1. SiO₂ in the amorphous state, one NH3 molecule, bottleneck of one cell, ring = 10 Si + 10 O, d(bottleneck center–nearest atom) = 2.48 Å in the unperturbed host, guest–host d_min = 2.11 Å for H···O: PBE0-D3(BJ) on r²SCAN+rVV10 geometries (remark: not checked against measurements; a learned potential made the glass; a lower path may be missing) barrier to permeation (highest point of the easiest path through the glass, relative to the free gas) 0.07 eV, barrier to diffusion (highest point of the easiest path through the glass, relative to the lowest site) 0.82 eV